| crystal | symmetry | case | theory | remark | result |
|---|---|---|---|---|---|
| WMoO6 | Pmn21 | sheet, 1 layer | r²SCAN | - | computed band gap 1.45 eV |
| (110) Hf2CN surface | P4/mmm | 9.1 Å thin film | AM05 | - | computed band gap 0.00 eV |
| ordered Ga0.2Al0.8P | I-4 | - | GGA-PBE | - | hole mass (harmonic mean over directions) 0.320 m_e; shear modulus (Hill average) 47.84 GPa; Young's modulus (Hill average) 120.0 GPa; elastic constant C11 135.7 GPa; elastic constant C12 49.30 GPa |
| Y2AlN3 | R3 | neutral N vacancy (next to 1 Al and 3 Y), 24-atom cell, from the pure elements | GGA-PBE | doubtful: it includes the strain energy of another functional's geometry | formation energy 4.18 eV |
| brucite H2MgO2 | - | freestanding sheet, number of layers: 4 | rVV10 | - | cleavage energy 0.57 J/m2 |
| VGe2Sb | R3m | - | PET-OMAD-S (machine-learned potential) | without LO-TO splitting | highest zone-center phonon 260 cm-1 |
| RuRhAl2 | P4/mmm | Au substitutional on Rh, 12.5% Au doping | GGA-PBEsol | - | density of states within about 0.4 eV of the Fermi level 0.327 states/eV per atom |
| Mg3Cd | P63/mmc | (10-10) surface, 10.9 Å film | revPBE+D3(BJ) | - | work function 3.75 eV |